Relaxed structures from a DFT study of one Pb atom on free-standing monolayer 1H-MoTe2 with O in place of one Te of the upper face

They can include metastable forms and reference structures, such as a clean host or a free molecule. Learned potentials proposed many of the starting structures, and made any amorphous part.

A slab (Mo21OPbTe41), relaxed in r2SCAN+rVV10:
64
Lattice="15.928 3.0653 0 -10.6187 12.2614 0 0 0 18" pbc="T T F"
Te -0.002 0.051 6.441
Te -1.794 3.088 6.701
Te 1.789 3.082 6.704
Te 12.414 3.077 6.731
Te -0.011 6.146 6.728
Te 10.62 6.13 6.75
Te 1.761 9.184 6.748
Te -7.101 12.276 6.73
Te 5.323 3.067 6.753
Te 8.867 3.065 6.771
Te -3.558 6.145 6.769
Te 3.538 6.125 6.768
Te 7.092 6.121 6.782
Te -5.334 9.204 6.757
Te -1.774 9.209 6.772
Te 5.308 9.151 6.751
Te 8.85 9.182 6.757
Te 3.599 12.248 6.825
Te -3.548 12.268 6.771
Te 0.014 12.269 6.758
Te 7.007 12.251 6.832
Mo 1.629 1.004 8.428
Mo 14.298 4.076 8.428
Mo 5.275 1.037 8.544
Mo -0.006 4.078 8.495
Mo 3.538 4.064 8.544
Mo 10.662 4.1 8.545
Mo -1.769 7.146 8.549
Mo 12.389 7.142 8.544
Mo -7.095 10.254 8.548
Mo 1.781 13.314 8.548
Mo 5.298 13.619 8.51
Mo 7.086 4.072 8.565
Mo 1.743 7.143 8.55
Mo 5.307 7.132 8.57
Mo 8.879 7.149 8.568
Mo -5.335 7.164 8.565
Mo 3.543 10.11 8.561
Mo 7.068 10.112 8.567
Mo -3.562 10.219 8.559
Mo 0.018 10.228 8.56
Mo -1.759 13.281 8.561
O -0.002 0.183 9.45
Te -1.727 3.005 10.291
Te 1.72 2.998 10.289
Te 8.889 3.068 10.346
Te 12.535 3.1 10.313
Te -3.542 6.127 10.34
Te -0.012 6.093 10.333
Te 3.517 6.102 10.342
Te -1.773 9.2 10.34
Te -7.219 12.3 10.313
Te -3.565 12.272 10.343
Te 3.574 12.286 10.287
Te 7.032 12.296 10.285
Te 5.301 3.058 10.355
Te 7.094 6.115 10.356
Te 10.646 6.12 10.36
Te 5.301 9.15 10.39
Te -5.337 9.218 10.355
Te 1.754 9.171 10.37
Te 8.856 9.182 10.38
Te 0.019 12.277 10.352
Pb 5.303 14.653 11.56

A slab (Mo21OPbTe41), relaxed in r2SCAN+rVV10:
64
Lattice="15.928 3.0653 0 -10.6187 12.2614 0 0 0 18" pbc="T T F"
Te 0.024 0.017 5.814
Te -1.761 3.056 6.158
Te 1.798 3.055 6.154
Te 5.335 3.079 6.184
Te 8.857 3.069 6.194
Te 12.421 3.1 6.192
Te -3.535 6.125 6.204
Te 0.012 6.14 6.173
Te 3.551 6.133 6.207
Te 7.093 6.138 6.216
Te 10.616 6.144 6.199
Te -5.299 9.197 6.174
Te -1.762 9.197 6.204
Te 1.773 9.199 6.189
Te 5.312 9.193 6.195
Te 8.842 9.215 6.211
Te -7.075 12.285 6.151
Te -3.536 12.269 6.2
Te -0.003 12.264 6.176
Te 3.575 12.277 6.193
Te 7.067 12.279 6.156
Mo 1.613 0.928 7.852
Mo 14.407 4.012 7.864
Mo 0.017 4.075 7.942
Mo -7.087 10.237 7.942
Mo 5.363 13.541 7.862
Mo 5.294 1.044 7.974
Mo -3.518 4.063 7.988
Mo 3.556 4.062 7.977
Mo 7.095 4.084 8.003
Mo 10.605 4.109 7.983
Mo -1.755 7.14 7.988
Mo -5.308 7.169 7.994
Mo 1.768 7.154 7.991
Mo 5.32 7.16 8.005
Mo 8.859 7.174 8.006
Mo -3.549 10.22 7.987
Mo 0.017 10.226 7.989
Mo 3.547 10.194 7.981
Mo 7.055 10.261 7.989
Mo -1.762 13.294 7.991
Mo 1.768 13.291 7.953
O 0.049 0.03 8.821
Te -1.691 2.969 9.729
Te 1.739 2.952 9.713
Te 12.547 3.107 9.704
Te -7.19 12.287 9.716
Te 3.645 12.377 9.692
Te 7.024 12.387 9.73
Te 5.309 3.06 9.791
Te 8.87 3.068 9.8
Te -3.527 6.117 9.779
Te 0.01 6.093 9.773
Te 3.534 6.106 9.779
Te 7.091 6.136 9.799
Te 10.638 6.14 9.793
Te -5.336 9.224 9.774
Te -1.765 9.197 9.775
Te 1.778 9.198 9.791
Te 5.313 9.213 9.794
Te 8.835 9.24 9.788
Te -3.557 12.272 9.774
Te 0.027 12.281 9.777
Pb 2.772 13.835 12.186

A slab (Mo21OPbTe41), relaxed in r2SCAN+rVV10:
64
Lattice="15.928 3.0653 0 -10.6187 12.2614 0 0 0 18" pbc="T T F"
Pb 2.597 1.507 5.976
Te 5.223 15.276 7.979
Te -1.809 3.02 8.344
Te 12.362 3.067 8.346
Te 3.521 12.23 8.34
Te 7.015 12.256 8.343
Te 1.822 3.038 8.45
Te 5.366 3.101 8.362
Te 8.858 3.066 8.409
Te -3.551 6.115 8.396
Te -0.014 6.122 8.365
Te 3.554 6.144 8.385
Te 7.084 6.147 8.425
Te 10.598 6.137 8.388
Te -5.324 9.187 8.364
Te -1.792 9.193 8.4
Te 1.757 9.176 8.399
Te 5.298 9.189 8.381
Te 8.831 9.208 8.407
Te -0.013 12.246 8.362
Te -7.071 12.314 8.44
Te -3.526 12.268 8.373
Mo 1.46 0.833 10.049
Mo 14.285 3.952 10.046
Mo 5.246 13.457 10.046
Mo -0.053 4.058 10.13
Mo -7.13 10.187 10.129
Mo 1.768 13.277 10.134
Mo 5.392 1.104 10.179
Mo 3.652 4.116 10.186
Mo 7.09 4.088 10.207
Mo 10.638 4.102 10.182
Mo -1.77 7.131 10.179
Mo 1.759 7.112 10.182
Mo 12.381 7.111 10.174
Mo -5.317 7.168 10.184
Mo 5.291 7.176 10.202
Mo 8.859 7.169 10.205
Mo -3.584 10.234 10.176
Mo -0.008 10.224 10.18
Mo 3.545 10.214 10.173
Mo 7.031 10.246 10.177
Mo -1.757 13.261 10.186
O 5.214 15.27 11.008
Te 1.749 2.933 11.846
Te -7.194 12.306 11.847
Te -1.733 2.92 11.912
Te 12.493 3.061 11.918
Te 3.582 12.338 11.917
Te 6.965 12.377 11.914
Te 5.336 3.077 12.024
Te 8.885 3.056 11.98
Te -3.542 6.105 11.969
Te -0.015 6.064 11.965
Te 3.531 6.126 12.002
Te 7.081 6.147 11.992
Te 10.63 6.127 11.996
Te -5.371 9.223 11.966
Te -1.794 9.192 11.959
Te 1.763 9.187 11.964
Te 5.294 9.223 11.997
Te 8.822 9.241 11.978
Te -3.539 12.263 11.993
Te 0.029 12.266 11.973

A slab (Mo21OPbTe41), relaxed in r2SCAN+rVV10:
64
Lattice="15.928 3.0653 0 -10.6187 12.2614 0 0 0 18" pbc="T T F"
Pb 1.624 2.832 5.773
Te 5.306 15.313 8.224
Te -1.784 3.029 8.568
Te 5.315 3.059 8.597
Te 8.853 3.057 8.615
Te 12.403 3.075 8.58
Te -3.548 6.107 8.627
Te -0.009 6.112 8.589
Te 3.534 6.107 8.614
Te 7.07 6.118 8.64
Te 10.601 6.127 8.604
Te -5.324 9.177 8.591
Te -1.783 9.181 8.613
Te 1.766 9.177 8.624
Te 5.301 9.171 8.603
Te 8.83 9.19 8.62
Te -0.013 12.248 8.583
Te -7.11 12.262 8.571
Te -3.561 12.254 8.622
Te 3.553 12.251 8.566
Te 7.04 12.254 8.588
Te 1.77 3.021 8.68
Mo 1.573 0.842 10.299
Mo 14.345 3.974 10.276
Mo 5.28 13.482 10.28
Mo 5.262 1.032 10.395
Mo -0.055 4.072 10.385
Mo 3.58 4.069 10.415
Mo 7.077 4.055 10.42
Mo 10.637 4.093 10.396
Mo -5.33 7.149 10.41
Mo -1.76 7.131 10.406
Mo 1.756 7.111 10.409
Mo 5.282 7.145 10.422
Mo 12.384 7.094 10.398
Mo 8.848 7.15 10.421
Mo -7.103 10.22 10.367
Mo -3.569 10.196 10.402
Mo -0.012 10.222 10.399
Mo 3.562 10.223 10.392
Mo 7.041 10.216 10.401
Mo -1.762 13.272 10.402
Mo 1.781 13.274 10.354
O 5.285 15.296 11.24
Te 1.714 2.931 12.12
Te 12.514 3.064 12.126
Te 3.599 12.347 12.14
Te 6.984 12.356 12.132
Te -1.737 2.924 12.157
Te 5.305 3.037 12.227
Te 8.881 3.05 12.201
Te -3.541 6.093 12.186
Te -0.012 6.087 12.21
Te 3.518 6.099 12.221
Te 7.069 6.116 12.207
Te 10.624 6.113 12.213
Te -5.355 9.2 12.195
Te -1.782 9.187 12.193
Te 1.773 9.196 12.18
Te 5.293 9.2 12.214
Te 8.821 9.213 12.207
Te -7.206 12.256 12.156
Te -3.57 12.255 12.181
Te 0.027 12.27 12.187

A slab (Mo21OPbTe41), relaxed in r2SCAN+rVV10:
64
Lattice="15.928 3.0653 0 -10.6187 12.2614 0 0 0 18" pbc="T T F"
Pb 4.399 14.845 5.649
Te 5.286 15.314 8.379
Te -1.798 3.031 8.71
Te 1.77 3.032 8.709
Te 5.31 3.064 8.739
Te 12.393 3.086 8.706
Te -3.558 6.116 8.748
Te -0.013 6.118 8.725
Te 10.591 6.133 8.742
Te -5.33 9.187 8.723
Te -1.785 9.188 8.748
Te 1.763 9.189 8.747
Te 5.291 9.172 8.742
Te -7.105 12.273 8.707
Te -3.557 12.259 8.746
Te -0.012 12.259 8.723
Te 3.552 12.256 8.704
Te 7.028 12.255 8.713
Te 8.846 3.065 8.754
Te 3.525 6.111 8.755
Te 7.064 6.124 8.766
Te 8.822 9.195 8.755
Mo 1.589 0.914 10.417
Mo 14.311 3.983 10.424
Mo 5.286 13.469 10.424
Mo 5.273 1.028 10.526
Mo -0.014 4.049 10.493
Mo 3.525 4.045 10.531
Mo 10.632 4.096 10.536
Mo -1.777 7.13 10.534
Mo 1.749 7.133 10.539
Mo 12.373 7.119 10.53
Mo -5.331 7.155 10.54
Mo -7.121 10.223 10.492
Mo -3.571 10.21 10.533
Mo -0.006 10.224 10.533
Mo 3.546 10.223 10.531
Mo 7.034 10.227 10.534
Mo -1.773 13.277 10.538
Mo 1.782 13.294 10.491
Mo 7.071 4.075 10.554
Mo 5.286 7.14 10.556
Mo 8.834 7.154 10.556
O 5.295 15.32 11.325
Te -1.737 2.947 12.276
Te 1.705 2.935 12.271
Te 5.287 3.045 12.342
Te 8.87 3.057 12.336
Te 12.502 3.073 12.277
Te -3.55 6.106 12.325
Te -0.015 6.077 12.32
Te 3.505 6.09 12.336
Te 10.618 6.123 12.345
Te -5.363 9.212 12.32
Te -1.785 9.189 12.32
Te 1.767 9.201 12.325
Te 5.287 9.201 12.345
Te 8.815 9.221 12.337
Te -7.216 12.269 12.269
Te -3.572 12.259 12.323
Te 0.025 12.277 12.318
Te 3.595 12.352 12.276
Te 6.985 12.356 12.277
Te 7.064 6.122 12.351

A slab (Mo21OPbTe41), relaxed in r2SCAN+rVV10:
64
Lattice="15.928 3.0653 0 -10.6187 12.2614 0 0 0 18" pbc="T T F"
Te 4.957 15.038 6.894
Te 12.188 3.011 7.236
Te 3.369 12.099 7.234
Te -0.008 6.207 7.342
Te 3.578 6.357 7.317
Te -3.432 12.161 7.299
Te -0.076 12.21 7.337
Te -1.771 2.988 7.41
Te 8.765 3.05 7.39
Te 1.837 3.38 7.351
Te -3.532 6.063 7.402
Te 7.065 6.14 7.416
Te 10.586 6.115 7.403
Te -5.253 9.13 7.379
Te -1.793 9.138 7.384
Te 1.704 9.189 7.358
Te 5.335 9.25 7.384
Te 8.853 9.205 7.422
Te -6.963 12.179 7.439
Te 7.051 12.313 7.389
Te 5.236 3.022 7.512
Mo 13.983 3.772 9.031
Mo 5.006 13.226 9.01
Mo 1.7 13.245 9.082
Pb 0.742 1.144 9.173
Mo 3.281 1.916 9.248
Mo 10.561 4.035 9.169
Mo 7.062 4.098 9.216
Mo -0.036 4.276 9.186
Mo 3.546 4.523 9.224
Mo -5.266 7.118 9.206
Mo -1.764 7.12 9.194
Mo 12.377 7.084 9.187
Mo 1.77 7.211 9.195
Mo 5.321 7.238 9.203
Mo 8.829 7.15 9.207
Mo -6.986 10.103 9.198
Mo -3.501 10.195 9.201
Mo -0.04 10.194 9.169
Mo 3.472 10.191 9.152
Mo 7.064 10.276 9.18
Mo -5.01 13.041 9.224
Mo -1.788 13.25 9.179
O 4.758 14.845 10.07
Te -1.74 2.852 10.876
Te 5.25 3.03 10.949
Te 0.005 12.247 10.946
Te 3.432 12.235 10.934
Te 6.914 12.42 10.877
Te 8.817 3.041 10.989
Te 12.328 2.974 10.965
Te -3.518 6.044 10.994
Te 10.607 6.086 10.979
Te -0.008 6.206 11.042
Te 7.067 6.151 11.007
Te -5.255 9.13 11.027
Te -1.766 9.149 10.993
Te 1.728 9.237 10.988
Te 8.831 9.228 10.98
Te 5.311 9.296 10.979
Te -6.938 12.147 11.014
Te 1.822 3.419 11.065
Te 3.574 6.386 11.102
Te -3.381 12.163 11.106

A slab (Mo21OPbTe41), relaxed in r2SCAN+rVV10:
64
Lattice="15.928 3.0653 0 -10.6187 12.2614 0 0 0 18" pbc="T T F"
Te 4.862 15.186 6.887
Te 12.121 3.019 7.238
Te 3.409 12.15 7.222
Te 3.542 6.305 7.313
Te -5.203 9.103 7.337
Te -3.367 12.151 7.294
Te -0.041 12.203 7.318
Te -1.773 3.004 7.384
Te 8.726 3.054 7.363
Te 1.751 3.206 7.434
Te -3.522 6.065 7.391
Te 10.562 6.139 7.381
Te 0.011 6.168 7.36
Te 7.036 6.15 7.419
Te -1.749 9.125 7.373
Te 1.745 9.197 7.38
Te 5.315 9.242 7.389
Te 8.837 9.221 7.409
Te -6.782 12.15 7.351
Te 7.035 12.319 7.409
Te 5.207 3.038 7.499
Mo 13.934 3.856 9.006
Mo 4.954 13.308 9.029
Mo 10.492 4.06 9.144
Mo 1.712 13.241 9.076
Mo 3.292 1.887 9.241
Mo 7.038 4.095 9.205
Mo -0.065 4.207 9.196
Mo 3.477 4.475 9.225
Mo -5.263 7.12 9.19
Mo -1.751 7.115 9.189
Mo 12.374 7.082 9.166
Mo 1.779 7.193 9.202
Mo 5.273 7.217 9.206
Mo 8.816 7.173 9.193
Mo -6.891 10.069 9.176
Mo -3.467 10.174 9.186
Mo -0.021 10.204 9.167
Mo 3.505 10.25 9.166
Mo 7.051 10.264 9.184
Pb -9.267 12.342 9.171
Mo -4.941 13.072 9.209
Mo -1.742 13.26 9.163
O 4.592 15.112 10.066
Te -1.76 2.839 10.87
Te 5.234 3.034 10.944
Te 12.264 3.006 10.918
Te 0.032 12.253 10.948
Te 6.941 12.416 10.866
Te 8.793 3.049 10.983
Te 1.733 3.235 11.011
Te -3.515 6.035 10.977
Te 10.588 6.103 10.96
Te -0.002 6.172 11.033
Te 7.05 6.156 10.989
Te -5.207 9.105 11.032
Te -1.733 9.138 10.988
Te 1.754 9.242 10.98
Te 8.832 9.234 10.976
Te 5.3 9.282 10.987
Te -6.743 12.115 11.046
Te 3.445 12.294 10.973
Te 3.541 6.331 11.113
Te -3.317 12.155 11.079

A slab (Mo21OPbTe41), relaxed in r2SCAN+rVV10:
64
Lattice="15.928 3.0653 0 -10.6187 12.2614 0 0 0 18" pbc="T T F"
Te 4.104 14.689 5.511
Pb 0.148 0.077 7.693
Te 12.341 3.055 8.74
Te 3.539 6.278 8.7
Te -3.429 12.183 8.698
Te 3.51 12.275 8.726
Te -1.721 2.917 8.823
Te 8.792 3.055 8.788
Te 1.727 3.168 8.764
Te -3.514 6.058 8.79
Te 7.045 6.119 8.801
Te 10.589 6.114 8.792
Te 0.01 6.173 8.767
Te -5.254 9.131 8.775
Te -1.753 9.162 8.783
Te 1.762 9.235 8.777
Te 5.311 9.237 8.787
Te 8.833 9.213 8.797
Te -7.007 12.165 8.772
Te -0.002 12.264 8.771
Te 6.992 12.385 8.823
Te 5.184 3.001 8.91
Mo 1.769 13.289 10.55
Mo 5.118 13.47 10.544
Mo 3.159 1.827 10.594
Mo 14.204 3.833 10.551
Mo 7.046 4.075 10.599
Mo 10.573 4.058 10.577
Mo -0.034 4.178 10.589
Mo 3.416 4.43 10.606
Mo -5.273 7.108 10.583
Mo -1.752 7.131 10.583
Mo 12.395 7.071 10.574
Mo 1.791 7.204 10.588
Mo 5.283 7.183 10.589
Mo 8.815 7.158 10.585
Mo -6.996 10.122 10.586
Mo -3.496 10.203 10.585
Mo -0.005 10.226 10.578
Mo 3.526 10.252 10.573
Mo 7.052 10.275 10.572
Mo -5.078 13.014 10.604
Mo -1.78 13.265 10.584
O 5.177 15.265 11.175
Te -1.711 2.906 12.309
Te 5.189 2.999 12.293
Te 6.984 12.405 12.307
Te 8.809 3.051 12.39
Te 12.395 3.06 12.359
Te 1.723 3.171 12.424
Te -3.513 6.048 12.369
Te 7.049 6.128 12.382
Te 10.598 6.116 12.364
Te 0.012 6.177 12.401
Te -5.249 9.131 12.393
Te -1.747 9.164 12.381
Te 1.766 9.249 12.384
Te 8.824 9.224 12.364
Te 5.314 9.253 12.367
Te -7.008 12.158 12.414
Te 0.02 12.272 12.367
Te 3.546 12.315 12.366
Te 3.539 6.297 12.489
Te -3.412 12.174 12.483

A slab (Mo21OPbTe41), relaxed in r2SCAN+rVV10:
64
Lattice="15.928 3.0653 0 -10.6187 12.2614 0 0 0 18" pbc="T T F"
Te -0.005 0.004 5.599
Pb -0.001 0.002 8.224
Te -1.769 3.024 8.765
Te 1.768 3.017 8.768
Te 5.32 3.068 8.799
Te 8.866 3.073 8.803
Te 12.431 3.091 8.768
Te -3.543 6.121 8.798
Te 0.001 6.119 8.788
Te 3.534 6.112 8.804
Te 7.077 6.131 8.808
Te 10.609 6.141 8.8
Te -5.323 9.201 8.787
Te -1.771 9.196 8.797
Te 1.778 9.2 8.797
Te 5.303 9.184 8.8
Te 8.832 9.209 8.804
Te -7.118 12.28 8.764
Te -3.548 12.268 8.797
Te 0.009 12.27 8.787
Te 3.573 12.285 8.765
Te 7.035 12.286 8.768
Mo 1.591 0.913 10.509
Mo 14.341 3.989 10.511
Mo 5.302 13.492 10.51
Mo 5.28 1.025 10.584
Mo 0 4.041 10.556
Mo 3.529 4.05 10.588
Mo 7.091 4.087 10.602
Mo 10.654 4.097 10.588
Mo -1.771 7.141 10.587
Mo 1.769 7.146 10.592
Mo 5.3 7.141 10.603
Mo 12.397 7.127 10.585
Mo -5.318 7.156 10.591
Mo 8.84 7.164 10.603
Mo -7.122 10.241 10.556
Mo -3.551 10.223 10.587
Mo 0.008 10.225 10.587
Mo 3.555 10.241 10.585
Mo 7.05 10.245 10.588
Mo -1.765 13.288 10.591
Mo 1.809 13.309 10.557
O -0.001 0.001 11.398
Te 1.724 2.948 12.347
Te -1.727 2.96 12.349
Te 12.511 3.086 12.348
Te -7.195 12.277 12.348
Te 3.608 12.354 12.349
Te 6.998 12.359 12.348
Te 5.304 3.053 12.387
Te 8.883 3.068 12.389
Te -3.538 6.114 12.38
Te -0.003 6.087 12.367
Te 3.521 6.098 12.389
Te 7.077 6.131 12.401
Te 10.629 6.134 12.387
Te -5.349 9.22 12.367
Te -1.771 9.196 12.377
Te 1.781 9.208 12.38
Te 5.299 9.206 12.387
Te 8.827 9.227 12.389
Te -3.557 12.267 12.379
Te 0.038 12.284 12.368

A slab (Mo21OPbTe41), relaxed in r2SCAN+rVV10:
64
Lattice="15.928 3.0653 0 -10.6187 12.2614 0 0 0 18" pbc="T T F"
Pb 1.877 1.094 5.811
Te 4.917 15.077 6.186
Te -1.758 3.013 8.551
Te 1.754 3.023 8.577
Te 5.326 3.072 8.604
Te 8.877 3.077 8.581
Te 12.457 3.092 8.556
Te -3.535 6.123 8.575
Te -0.001 6.112 8.602
Te 3.544 6.126 8.582
Te 7.088 6.14 8.586
Te 10.63 6.138 8.613
Te -5.332 9.205 8.602
Te -1.767 9.205 8.581
Te 1.783 9.205 8.576
Te 5.312 9.205 8.613
Te 8.841 9.213 8.583
Te -7.116 12.267 8.577
Te -3.536 12.274 8.574
Te 0.035 12.285 8.6
Te 3.586 12.301 8.555
Te 7.03 12.304 8.551
O 0.002 0.001 10.015
Mo 14.237 4.063 10.346
Mo 5.314 13.362 10.345
Mo 1.705 0.979 10.355
Mo -0.009 4.027 10.374
Mo -3.499 4.091 10.386
Mo 3.526 4.083 10.384
Mo 7.111 4.1 10.385
Mo 10.653 4.069 10.388
Mo -5.308 7.137 10.379
Mo 5.311 7.135 10.387
Mo -1.785 7.158 10.376
Mo 1.789 7.158 10.379
Mo 8.839 7.176 10.388
Mo -7.141 10.24 10.373
Mo -3.534 10.241 10.375
Mo 0.016 10.211 10.375
Mo 3.528 10.248 10.386
Mo 7.094 10.26 10.388
Mo -5.31 13.274 10.382
Mo -1.773 13.302 10.377
Mo 1.841 13.327 10.369
Te -0.001 6.107 12.149
Te -5.333 9.212 12.148
Te 0.037 12.284 12.145
Te -1.745 2.991 12.177
Te 1.752 2.986 12.164
Te 5.317 3.067 12.16
Te 8.875 3.07 12.187
Te 12.49 3.096 12.17
Te -3.532 6.13 12.184
Te 3.536 6.121 12.185
Te 7.087 6.136 12.189
Te 10.635 6.137 12.159
Te -1.767 9.206 12.171
Te 1.776 9.203 12.183
Te 5.311 9.209 12.159
Te 8.847 9.217 12.188
Te -7.147 12.284 12.165
Te -3.536 12.271 12.181
Te 3.605 12.325 12.17
Te 7.016 12.33 12.177

A slab (Mo21OPbTe41), relaxed in r2SCAN+rVV10:
64
Lattice="15.928 3.0653 0 -10.6187 12.2614 0 0 0 18" pbc="T T F"
Te 5.47 15.126 6.506
Te -1.91 3.304 6.818
Te -6.92 12.163 6.773
Te 1.6 2.941 6.939
Te -0.019 6.284 6.863
Te -5.272 9.159 6.933
Te 7.128 12.149 6.899
Te 5.255 3.047 6.953
Te 3.476 6.102 6.977
Te 7.029 6.097 7.022
Te 10.558 6.066 7.012
Te -3.577 6.179 6.967
Te 8.839 9.136 6.997
Te 5.266 9.178 6.989
Te -1.774 9.256 6.977
Te 1.771 9.255 7.031
Te -3.503 12.297 7.021
Te 0.028 12.345 7.036
Te 8.915 3.096 7.096
Te 3.498 12.324 7.05
Te 12.843 3.319 7.57
Mo -0.5 1.643 8.41
Mo 1.882 0.657 8.543
Mo 5.455 13.311 8.644
Mo 3.444 4.013 8.725
Mo -0.157 4.33 8.677
Mo -7.048 10.198 8.69
Mo -5.396 13.264 8.742
Mo 6.987 4.037 8.802
Mo 1.715 7.147 8.771
Mo 5.239 7.134 8.788
Mo 8.813 7.119 8.817
Mo -5.325 7.168 8.773
Mo -1.766 7.19 8.758
Mo 12.227 7.21 8.769
Mo -3.57 10.214 8.772
Mo 3.575 10.248 8.813
Mo 7.064 10.177 8.767
Mo -0.041 10.262 8.806
Mo 10.608 4.175 8.947
Mo -1.754 13.297 8.852
Mo 1.706 13.253 8.944
O -10.494 12.163 9.488
Te 1.525 2.841 10.302
Te -1.863 3.013 10.403
Te 3.453 6.05 10.543
Te 7.1 12.276 10.515
Te 5.169 3.022 10.561
Te 8.756 3.083 10.646
Te 7.001 6.097 10.582
Te -3.553 6.172 10.567
Te -0.039 6.189 10.608
Te -5.339 9.198 10.559
Te -1.809 9.211 10.579
Te 1.765 9.215 10.564
Te 5.302 9.172 10.593
Te 8.824 9.198 10.576
Te -7.139 12.177 10.554
Te -3.606 12.269 10.562
Te 3.662 12.361 10.588
Te 10.556 6.199 10.68
Te -0.065 12.212 10.699
Te 12.141 2.944 10.959
Pb 15.047 3.292 11.494

A slab (Mo21OPbTe41), relaxed in r2SCAN+rVV10:
64
Lattice="15.928 3.0653 0 -10.6187 12.2614 0 0 0 18" pbc="T T F"
Te -10.349 12.204 6.869
Te -6.816 12.122 7.039
Te 11.922 2.93 7.156
Te 5.231 3.055 7.243
Te 0.004 6.294 7.19
Te -5.266 9.104 7.239
Te 7.124 12.203 7.208
Te 1.717 3.037 7.253
Te 8.65 3.026 7.288
Te -1.801 3.2 7.276
Te -3.544 6.127 7.28
Te 7.017 6.133 7.314
Te 10.559 6.095 7.338
Te 3.499 6.153 7.298
Te -1.795 9.177 7.289
Te 5.279 9.219 7.305
Te 8.833 9.161 7.313
Te 1.782 9.251 7.31
Te -3.52 12.218 7.27
Te -0.104 12.162 7.257
Te 3.556 12.348 7.358
Mo 2.124 0.727 8.856
Mo -0.168 1.783 8.898
Mo -7.022 10.185 8.996
Mo -5.326 13.247 9.031
Mo 5.545 13.438 8.984
Mo 10.33 4.044 9.128
Mo 3.499 4.065 9.051
Mo 6.921 4.053 9.092
Mo -0.035 4.412 9.052
Mo -5.299 7.132 9.09
Mo 8.796 7.132 9.112
Mo -1.765 7.153 9.093
Mo 1.735 7.195 9.094
Mo 5.258 7.174 9.099
Mo 12.309 7.207 9.104
Mo -3.577 10.186 9.072
Mo -0.047 10.187 9.104
Mo 7.066 10.237 9.082
Mo 3.544 10.267 9.108
Mo -1.824 13.231 9.101
Mo 1.52 13.172 9.117
Pb 13.854 3.078 9.191
O -10.079 12.24 9.881
Te 1.665 2.906 10.71
Te -1.736 3.071 10.792
Te 3.633 12.412 10.812
Te 5.181 3.012 10.875
Te 8.607 3.014 10.927
Te -3.542 6.135 10.917
Te 3.488 6.106 10.867
Te 7.003 6.12 10.891
Te 10.565 6.115 10.897
Te -5.331 9.163 10.868
Te -1.823 9.177 10.892
Te 1.779 9.242 10.899
Te 5.298 9.229 10.894
Te 8.823 9.196 10.882
Te -7.018 12.162 10.882
Te -3.599 12.221 10.871
Te 7.114 12.324 10.86
Te 0.001 6.247 10.971
Te -0.125 12.151 10.96
Te 11.853 2.916 11.131

A slab (Mo21OPbTe41), relaxed in r2SCAN+rVV10:
64
Lattice="15.928 3.0653 0 -10.6187 12.2614 0 0 0 18" pbc="T T F"
Te -9.964 11.921 6.586
Te 11.61 2.887 6.864
Te 3.605 12.091 7.255
Te -6.912 12.225 7.341
Te 7.217 12.038 7.352
Te -0.139 12.123 7.381
Te 8.577 3.042 7.47
Te -5.254 9.133 7.476
Te 5.322 9.081 7.507
Te 8.882 9.115 7.528
Te -1.796 9.177 7.549
Te 1.752 9.168 7.52
Te -3.581 12.236 7.512
Te 1.625 3.063 7.63
Te 5.183 3.084 7.574
Te 3.476 6.075 7.62
Te 7.026 6.1 7.595
Te -3.507 6.158 7.594
Te -0.002 6.247 7.554
Te 10.634 6.189 7.56
Te -1.734 3.223 7.692
Pb 14.127 3.115 7.779
Mo 1.748 13.237 8.946
Mo 5.449 13.307 8.921
Mo 1.793 0.75 9.06
Mo 10.47 4.044 9.173
Mo -7.072 10.187 9.18
Mo 3.573 10.226 9.224
Mo -5.326 7.149 9.338
Mo 7.094 10.141 9.284
Mo -3.567 10.215 9.322
Mo -0.013 10.235 9.304
Mo -5.351 13.273 9.315
Mo -1.793 13.273 9.263
Mo 3.433 4.015 9.398
Mo 6.975 4.054 9.382
Mo -3.558 4.174 9.434
Mo 5.261 7.119 9.381
Mo 8.824 7.123 9.364
Mo -1.75 7.207 9.411
Mo 1.743 7.203 9.391
Mo -0.069 4.382 9.46
Mo -0.788 1.637 9.681
O -10.452 12.096 9.857
Te 12.688 3.233 10.641
Te 3.625 12.463 10.782
Te 7.001 12.32 10.921
Te 1.535 2.777 11.046
Te -7.19 12.193 11.029
Te 0.126 12.387 10.962
Te 8.851 3.036 11.088
Te 10.596 6.025 11.102
Te -5.38 9.225 11.082
Te 5.28 9.229 11.099
Te 8.824 9.184 11.138
Te 1.818 9.321 11.103
Te -3.552 12.277 11.096
Te 5.208 3.006 11.181
Te 3.477 6.089 11.181
Te 7.038 6.107 11.174
Te -3.584 6.237 11.197
Te -1.773 9.293 11.151
Te 0.019 6.323 11.299
Te -1.829 3.372 11.414
